When the etch step (*O)3Zr(OH) + HF(g) → (*O)3ZrF + H2O(g) (HF replacing OH; Zr in place of the reacting Si atom) on (101) surface of α-cristobalite SiO2 with a single-silanol density of 4.9 nm⁻² (1.63 nm² cell) is calculated with HSE06-D3(BJ)//r²SCAN+rVV10 with a ωB97M-V cluster correction (remark: not checked against measurements; a lower adsorbed state, with the proton already passed, may exist), the adsorption energy before reaction (negative if bound) is -0.64 eV.